Computed values

O-precovered Mo(110) (10.7 O per nm²) with adsorbed CHC, 1.12 nm² of surface per periodic cell
functional: rev-vdW-DF2
remark: the layer has a lower arrangement that the search missed
shortest C-Mo distance (adsorbate C, surface Mo): 2.00 angstrom
C-C bond length of the adsorbed species: 1.35 angstrom
internal C-H bond length of the adsorbate: 1.09 angstrom